When rhombohedral Cs1 K2 P2 Pt3 in R-3m, #166 is calculated with r²SCAN+rVV10, the ΔH_f is -0.61 eV atom⁻¹.
When hexagonal Co2 In4 La3 in P-6, #174 is calculated with DFT-r2SCAN, the ΔH_f is -0.38 eV atom⁻¹.
When tetragonal Ni12 Sc1 in I4/mmm, #139 is calculated with DFT-r2SCAN, the ΔH_f is -0.07 eV atom⁻¹.
We ran r²SCAN+rVV10 on tetragonal Co1 In2 Se4 in I-4, #82 and found that its ΔH_f is -0.57 eV atom⁻¹.
When tetragonal Fe1 Rh6 Ti1 in P4/mmm, #123 is calculated with DFT-r2SCAN, the ΔH_f is -0.39 eV atom⁻¹.
We ran DFT-r2SCAN on orthorhombic Ni3 Sc2 Zr1 in Cmmm, #65 and found that its ΔH_f is -0.42 eV atom⁻¹.
When triclinic Br5 C1 Nd3 in P-1, #2 is calculated with r²SCAN+rVV10, the ΔH_f is -1.82 eV atom⁻¹.
When orthorhombic C1 Hf2 in Pnma, #62 is calculated with DFT-r2SCAN, the ΔH_f is -0.72 eV atom⁻¹.
When hexagonal Cu3 In3 Mg2 in P6_3/mcm, #193 is calculated with DFT-r2SCAN, the ΔH_f is -0.04 eV atom⁻¹.
When tetragonal Fe1 Ni3 Pt4 in I4/mmm, #139 is calculated with DFT-r2SCAN, the ΔH_f is -0.22 eV atom⁻¹.
When orthorhombic Ag3 Ga8 Mg3 in Immm, #71 is calculated with DFT-r2SCAN, the ΔH_f is -0.09 eV atom⁻¹.
We ran DFT-r2SCAN on cubic Np1 O6 Pb1 Rb2 in Fm-3m, #225 and found that its ΔH_f is -2.16 eV atom⁻¹.
We ran r²SCAN+U on rhombohedral Mn2 O6 Sn1 Zr1 in R3, #146 and found that its ΔH_f is -2.52 eV atom⁻¹.
When tetragonal Cu2 Gd1 La1 O2 Se2 in P4mm, #99 is calculated with DFT-r2SCAN, the ΔH_f is -2.18 eV atom⁻¹.
When orthorhombic Se1 Te2 Y2 in Ibam, #72 is calculated with r²SCAN+rVV10, the ΔH_f is -1.77 eV atom⁻¹.
When monoclinic O7 Se2 Th1 in P2_1/c, #14 is calculated with DFT-r2SCAN, the ΔH_f is -1.81 eV atom⁻¹.